- aluminum nitride (AlN), Hf-O pair (Hf<sub>Al</sub>–O<sub>N</sub>), charge -1, spin 1/2, about Cs symmetry, nucleus: Al with 3 N at 1.94 to 1.96 Å, 2.7 Å from the atom with the most spin: r²SCAN on HSE06 geometries (remark: the isotropic part lacks core polarization) isotropic ²⁷Al hyperfine coupling a -128 MHz, axial ²⁷Al hyperfine coupling b (A∥ = a + 2b) -7.75 MHz